Calculations on KCsTeCl4I2 in I-4m2 with DFT-LDA (remark: doubtful: it includes the strain energy of another functional's geometry) yield an excess enthalpy over a mechanical mixture of I4/mmm Cs2TeCl4I2 and I4/mmm K2TeCl4I2 of 4.705 meV atom⁻¹.